Relaxed structures from a DFT study of the reaction Sb(CH3)3(g) → Sb(CH3)2* + CH3* (dissociative adsorption) at the two atoms of one dimer (bare Si and bare Si) on otherwise H-covered Si(001)-2×1

They can include metastable forms, forms that only their symmetry keeps from distorting, and reference structures, such as a clean host or a free molecule. Many lattices were held, and may come from another functional. Learned potentials proposed many of the starting structures, and made any amorphous part.

A slab (3 C, 55 H, 1 Sb and 112 Si atoms), relaxed in r2SCAN+rVV10 with the first 64 atoms held:
171
Lattice="15.3748 0 0 0 15.3748 0 0 0 27.5" pbc="T T F"
H 1.922 0.789 6
H 5.766 0.789 6
H 9.609 0.789 6
H 13.453 0.789 6
H 1.922 3.055 6
H 5.766 3.055 6
H 9.609 3.055 6
H 13.453 3.055 6
H 1.922 4.633 6
H 5.766 4.633 6
H 9.609 4.633 6
H 13.453 4.633 6
H 1.922 6.899 6
H 5.766 6.899 6
H 9.609 6.899 6
H 13.453 6.899 6
H 1.922 8.476 6
H 5.766 8.476 6
H 9.609 8.476 6
H 13.453 8.476 6
H 1.922 10.742 6
H 5.766 10.742 6
H 9.609 10.742 6
H 13.453 10.742 6
H 1.922 12.32 6
H 5.766 12.32 6
H 9.609 12.32 6
H 13.453 12.32 6
H 1.922 14.586 6
H 5.766 14.586 6
H 9.609 14.586 6
H 13.453 14.586 6
Si 1.922 1.922 6.968
Si 5.766 1.922 6.968
Si 9.609 1.922 6.968
Si 13.453 1.922 6.968
Si 1.922 5.766 6.968
Si 5.766 5.766 6.968
Si 9.609 5.766 6.968
Si 13.453 5.766 6.968
Si 1.922 9.609 6.968
Si 5.766 9.609 6.968
Si 9.609 9.609 6.968
Si 13.453 9.609 6.968
Si 1.922 13.453 6.968
Si 5.766 13.453 6.968
Si 9.609 13.453 6.968
Si 13.453 13.453 6.968
Si 0 1.922 8.327
Si 3.844 1.922 8.327
Si 7.687 1.922 8.327
Si 11.531 1.922 8.327
Si 0 5.766 8.327
Si 3.844 5.766 8.327
Si 7.687 5.766 8.327
Si 11.531 5.766 8.327
Si 0 9.609 8.327
Si 3.844 9.609 8.327
Si 7.687 9.609 8.327
Si 11.531 9.609 8.327
Si 0 13.453 8.327
Si 3.844 13.453 8.327
Si 7.687 13.453 8.327
Si 11.531 13.453 8.327
Si 3.877 0 9.683
Si 7.656 0 9.682
Si 11.565 0 9.68
Si 15.343 0 9.681
Si 3.874 3.844 9.682
Si 7.655 3.843 9.681
Si 11.565 3.843 9.681
Si 15.335 3.845 9.686
Si 3.874 7.687 9.683
Si 7.659 7.687 9.683
Si 11.566 7.687 9.683
Si 15.338 7.687 9.684
Si 3.873 11.531 9.682
Si 7.655 11.532 9.681
Si 11.564 11.532 9.681
Si 15.334 11.529 9.687
Si 9.61 3.844 10.95
Si 1.922 -0.001 10.954
Si 9.612 -0.001 10.952
Si 1.918 3.843 10.954
Si 1.919 7.687 10.955
Si 9.611 7.687 10.957
Si 1.918 11.53 10.954
Si 9.61 11.531 10.951
Si 5.767 -0.001 11.123
Si 13.455 0 11.119
Si 5.765 3.84 11.119
Si 13.446 3.855 11.133
Si 5.767 7.687 11.119
Si 13.452 7.687 11.129
Si 5.764 11.533 11.119
Si 13.445 11.52 11.134
Si 1.922 1.921 12.268
Si 9.617 1.922 12.261
Si 1.913 5.765 12.269
Si 9.646 5.762 12.267
Si 1.915 9.608 12.271
Si 9.648 9.612 12.265
Si 1.922 13.452 12.268
Si 9.615 13.452 12.264
Si 5.768 1.922 12.524
Si 13.451 1.922 12.517
Si 5.766 5.765 12.518
Si 13.421 5.776 12.543
Si 5.766 9.609 12.517
Si 13.42 9.598 12.544
Si 5.768 13.451 12.525
Si 13.451 13.453 12.518
Si 7.811 5.748 13.733
Si 7.811 9.626 13.729
Si 0.107 1.921 13.757
Si 3.735 1.919 13.761
Si 7.805 1.921 13.755
Si 11.426 1.928 13.758
Si 0.095 5.766 13.757
Si 3.733 5.76 13.757
Si 11.402 5.864 13.814
Si 11.401 9.511 13.815
Si 0.095 9.607 13.759
Si 3.735 9.611 13.76
Si 11.425 13.445 13.761
Si 0.107 13.452 13.758
Si 3.735 13.453 13.761
Si 7.803 13.453 13.758
Si 8.608 7.688 14.814
Si 0.714 -0.001 14.976
Si 3.121 -0.001 14.979
Si 8.414 0 14.976
Si 10.821 0 14.972
Si 0.708 3.845 14.975
Si 3.115 3.84 14.975
Si 8.448 3.839 14.96
Si 10.852 3.873 14.957
Si 0.706 7.686 14.977
Si 3.111 7.685 14.965
Si 0.709 11.528 14.976
Si 3.116 11.533 14.976
Si 8.442 11.532 14.962
Si 10.848 11.5 14.96
Si 10.98 7.687 15.313
H 0.182 0 16.371
H 3.655 0 16.374
H 7.877 0.003 16.37
H 11.349 0.003 16.369
H 0.182 3.838 16.372
H 3.648 3.844 16.372
H 7.916 3.833 16.358
H 11.35 3.835 16.366
H 0.192 7.685 16.378
H 3.64 7.683 16.366
H 0.182 11.535 16.373
H 3.648 11.531 16.374
H 7.907 11.527 16.359
H 11.346 11.538 16.369
H 5.542 5.717 16.51
H 5.535 9.644 16.533
Sb 7.314 7.68 17.074
C 6.038 6.005 17.438
C 6.021 9.338 17.459
H 6.648 5.176 17.795
H 6.613 10.163 17.852
H 5.295 6.287 18.184
H 5.269 9.024 18.184
H 9.185 6.778 18.781
C 8.562 7.672 18.803
H 9.2 8.555 18.776
H 7.935 7.679 19.696

A slab (3 C, 55 H, 1 Sb and 112 Si atoms), relaxed in r2SCAN+rVV10 with the first 64 atoms held:
171
Lattice="15.3748 0 0 0 15.3748 0 0 0 27.5" pbc="T T F"
H 1.922 0.789 6
H 5.766 0.789 6
H 9.609 0.789 6
H 13.453 0.789 6
H 1.922 3.055 6
H 5.766 3.055 6
H 9.609 3.055 6
H 13.453 3.055 6
H 1.922 4.633 6
H 5.766 4.633 6
H 9.609 4.633 6
H 13.453 4.633 6
H 1.922 6.899 6
H 5.766 6.899 6
H 9.609 6.899 6
H 13.453 6.899 6
H 1.922 8.476 6
H 5.766 8.476 6
H 9.609 8.476 6
H 13.453 8.476 6
H 1.922 10.742 6
H 5.766 10.742 6
H 9.609 10.742 6
H 13.453 10.742 6
H 1.922 12.32 6
H 5.766 12.32 6
H 9.609 12.32 6
H 13.453 12.32 6
H 1.922 14.586 6
H 5.766 14.586 6
H 9.609 14.586 6
H 13.453 14.586 6
Si 1.922 1.922 6.968
Si 5.766 1.922 6.968
Si 9.609 1.922 6.968
Si 13.453 1.922 6.968
Si 1.922 5.766 6.968
Si 5.766 5.766 6.968
Si 9.609 5.766 6.968
Si 13.453 5.766 6.968
Si 1.922 9.609 6.968
Si 5.766 9.609 6.968
Si 9.609 9.609 6.968
Si 13.453 9.609 6.968
Si 1.922 13.453 6.968
Si 5.766 13.453 6.968
Si 9.609 13.453 6.968
Si 13.453 13.453 6.968
Si 0 1.922 8.327
Si 3.844 1.922 8.327
Si 7.687 1.922 8.327
Si 11.531 1.922 8.327
Si 0 5.766 8.327
Si 3.844 5.766 8.327
Si 7.687 5.766 8.327
Si 11.531 5.766 8.327
Si 0 9.609 8.327
Si 3.844 9.609 8.327
Si 7.687 9.609 8.327
Si 11.531 9.609 8.327
Si 0 13.453 8.327
Si 3.844 13.453 8.327
Si 7.687 13.453 8.327
Si 11.531 13.453 8.327
Si 3.876 0 9.683
Si 7.652 0 9.68
Si 11.563 0 9.681
Si 15.343 0 9.681
Si 3.876 3.843 9.682
Si 7.656 3.845 9.683
Si 11.563 3.843 9.682
Si 15.341 3.845 9.684
Si 3.878 7.687 9.684
Si 7.657 7.687 9.684
Si 11.564 7.687 9.683
Si 15.341 7.687 9.684
Si 3.875 11.531 9.682
Si 7.653 11.532 9.68
Si 11.562 11.531 9.682
Si 15.339 11.53 9.684
Si 9.605 -0.001 10.95
Si 1.922 0 10.955
Si 1.922 3.845 10.955
Si 9.611 3.848 10.955
Si 1.922 7.688 10.956
Si 9.611 7.687 10.957
Si 1.92 11.53 10.955
Si 9.606 11.527 10.95
Si 5.765 0 11.123
Si 13.454 0 11.118
Si 5.765 3.844 11.121
Si 13.451 3.847 11.125
Si 5.767 7.688 11.123
Si 13.452 7.686 11.126
Si 5.763 11.531 11.12
Si 13.449 11.527 11.125
Si 1.922 1.923 12.268
Si 9.605 1.921 12.261
Si 1.923 5.766 12.271
Si 9.618 5.769 12.276
Si 1.92 9.609 12.271
Si 9.608 9.609 12.268
Si 1.922 13.453 12.268
Si 9.605 13.451 12.26
Si 5.765 1.922 12.522
Si 13.453 1.921 12.518
Si 5.772 5.764 12.522
Si 13.449 5.769 12.533
Si 5.771 9.613 12.521
Si 13.447 9.604 12.532
Si 5.766 13.451 12.523
Si 13.454 13.453 12.518
Si 11.419 1.918 13.747
Si 11.42 13.454 13.748
Si 0.108 1.923 13.76
Si 3.734 1.922 13.761
Si 7.797 1.924 13.759
Si 0.11 5.768 13.766
Si 3.74 5.764 13.76
Si 7.804 5.776 13.758
Si 11.42 5.782 13.783
Si 0.108 9.607 13.767
Si 3.738 9.611 13.757
Si 7.8 9.599 13.762
Si 11.41 9.59 13.765
Si 0.109 13.452 13.76
Si 3.734 13.453 13.761
Si 7.798 13.451 13.761
Si 0.716 0 14.977
Si 3.124 0 14.978
Si 8.405 0 14.974
Si 10.813 -0.001 14.97
Si 0.718 3.844 14.979
Si 3.125 3.844 14.978
Si 8.407 3.848 14.974
Si 10.814 3.836 14.967
Si 0.725 7.688 14.986
Si 3.131 7.688 14.974
Si 8.372 7.685 15.018
Si 10.796 7.69 15.032
Si 0.718 11.531 14.98
Si 3.125 11.53 14.977
Si 8.41 11.527 14.976
Si 10.82 11.532 14.963
H 0.183 0 16.372
H 3.656 0 16.373
H 7.874 0 16.369
H 11.352 -0.001 16.362
H 0.186 3.841 16.375
H 3.658 3.844 16.373
H 7.881 3.84 16.373
H 11.348 3.787 16.359
H 0.211 7.687 16.386
H 3.666 7.69 16.37
H 0.188 11.536 16.376
H 3.659 11.53 16.372
H 7.888 11.532 16.377
H 11.366 11.561 16.353
H 6.475 7.587 16.606
C 7.561 7.663 16.722
H 7.898 6.804 17.308
Sb 12.002 7.914 17.328
H 7.782 8.575 17.28
H 10.05 9.864 17.518
H 10.211 5.917 17.994
H 11.869 5.266 18.071
C 11.237 6.122 18.301
C 10.497 9.196 18.254
H 9.725 8.565 18.694
H 10.974 9.793 19.031
H 11.266 6.315 19.375

A slab (3 C, 55 H, 1 Sb and 112 Si atoms), relaxed in r2SCAN+rVV10 with the first 64 atoms held:
171
Lattice="15.3748 0 0 0 15.3748 0 0 0 27.5" pbc="T T F"
H 1.922 0.789 6
H 5.766 0.789 6
H 9.609 0.789 6
H 13.453 0.789 6
H 1.922 3.055 6
H 5.766 3.055 6
H 9.609 3.055 6
H 13.453 3.055 6
H 1.922 4.633 6
H 5.766 4.633 6
H 9.609 4.633 6
H 13.453 4.633 6
H 1.922 6.899 6
H 5.766 6.899 6
H 9.609 6.899 6
H 13.453 6.899 6
H 1.922 8.476 6
H 5.766 8.476 6
H 9.609 8.476 6
H 13.453 8.476 6
H 1.922 10.742 6
H 5.766 10.742 6
H 9.609 10.742 6
H 13.453 10.742 6
H 1.922 12.32 6
H 5.766 12.32 6
H 9.609 12.32 6
H 13.453 12.32 6
H 1.922 14.586 6
H 5.766 14.586 6
H 9.609 14.586 6
H 13.453 14.586 6
Si 1.922 1.922 6.968
Si 5.766 1.922 6.968
Si 9.609 1.922 6.968
Si 13.453 1.922 6.968
Si 1.922 5.766 6.968
Si 5.766 5.766 6.968
Si 9.609 5.766 6.968
Si 13.453 5.766 6.968
Si 1.922 9.609 6.968
Si 5.766 9.609 6.968
Si 9.609 9.609 6.968
Si 13.453 9.609 6.968
Si 1.922 13.453 6.968
Si 5.766 13.453 6.968
Si 9.609 13.453 6.968
Si 13.453 13.453 6.968
Si 0 1.922 8.327
Si 3.844 1.922 8.327
Si 7.687 1.922 8.327
Si 11.531 1.922 8.327
Si 0 5.766 8.327
Si 3.844 5.766 8.327
Si 7.687 5.766 8.327
Si 11.531 5.766 8.327
Si 0 9.609 8.327
Si 3.844 9.609 8.327
Si 7.687 9.609 8.327
Si 11.531 9.609 8.327
Si 0 13.453 8.327
Si 3.844 13.453 8.327
Si 7.687 13.453 8.327
Si 11.531 13.453 8.327
Si 3.877 0 9.683
Si 7.657 0 9.682
Si 11.566 0 9.68
Si 15.342 0 9.681
Si 3.875 3.843 9.682
Si 7.656 3.843 9.681
Si 11.566 3.842 9.681
Si 15.336 3.845 9.686
Si 3.875 7.687 9.683
Si 7.661 7.687 9.683
Si 11.566 7.687 9.684
Si 15.337 7.687 9.684
Si 3.875 11.531 9.682
Si 7.656 11.532 9.681
Si 11.566 11.532 9.682
Si 15.335 11.529 9.686
Si 9.612 3.842 10.95
Si 1.922 0 10.954
Si 9.612 -0.001 10.953
Si 1.92 3.844 10.954
Si 1.92 7.687 10.954
Si 9.612 7.687 10.958
Si 1.92 11.53 10.954
Si 9.611 11.532 10.951
Si 5.767 0 11.123
Si 13.455 0 11.12
Si 5.765 3.842 11.119
Si 13.447 3.853 11.133
Si 5.768 7.687 11.118
Si 13.453 7.687 11.129
Si 5.766 11.533 11.119
Si 13.447 11.521 11.134
Si 1.921 1.922 12.269
Si 9.618 1.921 12.263
Si 1.915 5.765 12.27
Si 9.647 5.76 12.265
Si 1.915 9.609 12.27
Si 9.647 9.613 12.266
Si 1.921 13.452 12.268
Si 9.617 13.452 12.264
Si 5.769 1.923 12.523
Si 13.451 1.921 12.519
Si 5.766 5.766 12.517
Si 13.422 5.774 12.542
Si 5.767 9.608 12.517
Si 13.422 9.6 12.542
Si 5.769 13.452 12.524
Si 13.452 13.453 12.519
Si 7.811 5.748 13.731
Si 7.811 9.625 13.732
Si 0.107 1.921 13.759
Si 3.736 1.92 13.76
Si 7.805 1.92 13.755
Si 11.426 1.928 13.761
Si 0.096 5.767 13.758
Si 3.735 5.762 13.758
Si 11.403 5.861 13.81
Si 11.404 9.513 13.811
Si 0.097 9.607 13.758
Si 3.735 9.612 13.758
Si 11.426 13.446 13.762
Si 0.107 13.453 13.759
Si 3.736 13.454 13.76
Si 7.805 13.453 13.757
Si 8.611 7.686 14.812
Si 0.716 0 14.978
Si 3.123 0 14.979
Si 8.414 0 14.976
Si 10.82 0 14.974
Si 0.71 3.846 14.976
Si 3.117 3.84 14.975
Si 8.446 3.84 14.959
Si 10.85 3.874 14.957
Si 0.708 7.687 14.977
Si 3.114 7.686 14.966
Si 0.711 11.528 14.976
Si 3.118 11.534 14.975
Si 8.444 11.533 14.962
Si 10.85 11.5 14.959
Si 10.983 7.687 15.302
H 0.186 -0.001 16.374
H 3.658 0 16.374
H 7.876 0.001 16.37
H 11.347 0.001 16.372
H 0.186 3.842 16.374
H 3.65 3.842 16.372
H 7.914 3.835 16.357
H 11.345 3.842 16.368
H 0.194 7.687 16.379
H 3.647 7.685 16.366
H 0.187 11.531 16.374
H 3.651 11.533 16.372
H 7.909 11.531 16.359
H 11.345 11.534 16.369
H 5.554 5.73 16.599
H 5.562 9.634 16.568
Sb 7.357 7.682 17.091
C 6.095 6.008 17.504
C 6.06 9.332 17.49
H 6.712 5.173 17.832
H 6.653 10.162 17.871
H 5.317 9.019 18.225
H 5.388 6.294 18.284
H 9.294 6.82 18.742
H 9.291 8.594 18.713
C 8.662 7.707 18.778
H 8.07 7.721 19.694

A slab (3 C, 55 H, 1 Sb and 112 Si atoms), relaxed in r2SCAN+rVV10 with the first 64 atoms held:
171
Lattice="15.3748 0 0 0 15.3748 0 0 0 27.5" pbc="T T F"
H 1.922 0.789 6
H 5.766 0.789 6
H 9.609 0.789 6
H 13.453 0.789 6
H 1.922 3.055 6
H 5.766 3.055 6
H 9.609 3.055 6
H 13.453 3.055 6
H 1.922 4.633 6
H 5.766 4.633 6
H 9.609 4.633 6
H 13.453 4.633 6
H 1.922 6.899 6
H 5.766 6.899 6
H 9.609 6.899 6
H 13.453 6.899 6
H 1.922 8.476 6
H 5.766 8.476 6
H 9.609 8.476 6
H 13.453 8.476 6
H 1.922 10.742 6
H 5.766 10.742 6
H 9.609 10.742 6
H 13.453 10.742 6
H 1.922 12.32 6
H 5.766 12.32 6
H 9.609 12.32 6
H 13.453 12.32 6
H 1.922 14.586 6
H 5.766 14.586 6
H 9.609 14.586 6
H 13.453 14.586 6
Si 1.922 1.922 6.968
Si 5.766 1.922 6.968
Si 9.609 1.922 6.968
Si 13.453 1.922 6.968
Si 1.922 5.766 6.968
Si 5.766 5.766 6.968
Si 9.609 5.766 6.968
Si 13.453 5.766 6.968
Si 1.922 9.609 6.968
Si 5.766 9.609 6.968
Si 9.609 9.609 6.968
Si 13.453 9.609 6.968
Si 1.922 13.453 6.968
Si 5.766 13.453 6.968
Si 9.609 13.453 6.968
Si 13.453 13.453 6.968
Si 0 1.922 8.327
Si 3.844 1.922 8.327
Si 7.687 1.922 8.327
Si 11.531 1.922 8.327
Si 0 5.766 8.327
Si 3.844 5.766 8.327
Si 7.687 5.766 8.327
Si 11.531 5.766 8.327
Si 0 9.609 8.327
Si 3.844 9.609 8.327
Si 7.687 9.609 8.327
Si 11.531 9.609 8.327
Si 0 13.453 8.327
Si 3.844 13.453 8.327
Si 7.687 13.453 8.327
Si 11.531 13.453 8.327
Si 3.876 0 9.681
Si 7.652 0 9.68
Si 11.561 0 9.682
Si 15.341 0 9.683
Si 3.883 3.845 9.686
Si 7.651 3.842 9.681
Si 11.561 3.843 9.681
Si 15.344 3.844 9.682
Si 3.881 7.687 9.684
Si 7.652 7.688 9.684
Si 11.558 7.687 9.682
Si 15.343 7.687 9.683
Si 3.884 11.529 9.686
Si 7.654 11.532 9.682
Si 11.562 11.531 9.681
Si 15.344 11.531 9.683
Si 9.606 3.841 10.949
Si 1.921 0 10.954
Si 1.924 3.844 10.954
Si 1.924 7.687 10.954
Si 9.607 7.687 10.957
Si 1.925 11.53 10.953
Si 9.609 11.529 10.953
Si 9.606 15.373 10.953
Si 5.763 -0.001 11.12
Si 13.45 -0.001 11.122
Si 13.452 3.841 11.118
Si 5.771 3.854 11.134
Si 5.766 7.687 11.131
Si 13.45 7.687 11.117
Si 5.772 11.52 11.135
Si 13.452 11.532 11.12
Si 1.922 1.922 12.268
Si 9.6 1.92 12.263
Si 1.929 5.765 12.269
Si 9.569 5.76 12.263
Si 1.93 9.609 12.27
Si 9.575 9.61 12.27
Si 1.922 13.452 12.268
Si 9.601 13.451 12.264
Si 5.766 1.921 12.519
Si 13.448 1.922 12.522
Si 5.797 5.774 12.543
Si 13.451 5.765 12.515
Si 5.799 9.599 12.545
Si 13.451 9.607 12.518
Si 5.766 13.452 12.52
Si 13.448 13.452 12.523
Si 11.405 5.746 13.726
Si 11.41 9.621 13.739
Si 0.106 1.92 13.757
Si 3.735 1.921 13.759
Si 7.791 1.928 13.76
Si 11.413 1.919 13.755
Si 0.108 5.762 13.756
Si 3.747 5.767 13.759
Si 7.816 5.862 13.812
Si 7.819 9.51 13.816
Si 0.109 9.612 13.756
Si 3.748 9.607 13.759
Si 7.793 13.444 13.762
Si 0.106 13.454 13.758
Si 3.735 13.452 13.76
Si 11.414 13.453 13.757
Si 10.609 7.68 14.818
Si 0.717 0 14.977
Si 3.124 0 14.977
Si 8.395 -0.001 14.973
Si 10.803 -0.001 14.975
Si 0.723 3.84 14.973
Si 3.13 3.846 14.975
Si 10.775 3.84 14.957
Si 8.369 3.873 14.957
Si 0.73 7.687 14.964
Si 3.135 7.687 14.977
Si 0.722 11.534 14.974
Si 3.13 11.528 14.976
Si 8.372 11.499 14.961
Si 10.778 11.533 14.963
Si 8.236 7.683 15.312
H 0.181 0 16.372
H 3.653 0 16.373
H 7.869 -0.001 16.371
H 11.34 0.001 16.369
H 0.19 3.84 16.37
H 3.653 3.842 16.374
H 7.877 3.84 16.368
H 11.306 3.839 16.354
H 0.2 7.687 16.364
H 3.647 7.687 16.379
H 0.188 11.532 16.371
H 3.653 11.533 16.375
H 7.877 11.534 16.371
H 11.313 11.539 16.36
H 13.708 5.7 16.501
H 13.696 9.576 16.579
Sb 11.898 7.625 17.081
C 13.208 5.972 17.43
C 13.159 9.3 17.487
H 12.619 5.129 17.788
H 12.541 10.136 17.814
H 13.947 6.27 18.175
H 13.869 9.019 18.266
H 10.037 6.667 18.766
C 10.652 7.565 18.81
H 10.004 8.441 18.805
H 11.279 7.556 19.703
